{"formula": "ordered Sc0.4In0.4Ga0.2N", "sg": "R-3m", "xc": "DFT-PBEsol", "G_VRH [GPa]": 100.1, "polycrystalline Young's modulus (Hill) [GPa]": 257.5, "second-order elastic constant C11 [GPa]": 373.2, "second-order elastic constant C12 [GPa]": 134.9, "second-order elastic constant C13 [GPa]": 102.0}
{"formula": "Na2MgH4", "sg": "I4/mmm", "xc": "PET-OMat-S+D3(BJ) (machine-learned potential)", "G_VRH [GPa]": 24.11, "polycrystalline Young's modulus (Hill) [GPa]": 58.24, "second-order elastic constant C11 [GPa]": 66.97, "second-order elastic constant C12 [GPa]": 12.90, "second-order elastic constant C13 [GPa]": 18.92, "second-order elastic constant C33 [GPa]": 63.36}
{"formula": "RbKAgP", "sg": "P21/m", "xc": "PET-MAD-S 1.6 (machine-learned potential)", "G_VRH [GPa]": 12.95, "polycrystalline Young's modulus (Hill) [GPa]": 32.86, "ν_H": 0.269, "polycrystalline longitudinal sound velocity [km/s]": 3.328, "shear sound speed (polycrystalline) [km/s]": 1.872, "Debye temperature (elastic) [K]": 200.5}
{"formula": "Z-phase TaCrN", "sg": "P4/nmm", "xc": "MACE-MPA-0 (machine-learned potential)", "G_VRH [GPa]": 122.4, "polycrystalline Young's modulus (Hill) [GPa]": 318.6, "second-order elastic constant C11 [GPa]": 501.4, "second-order elastic constant C12 [GPa]": 230.8, "second-order elastic constant C13 [GPa]": 167.7, "second-order elastic constant C33 [GPa]": 339.3}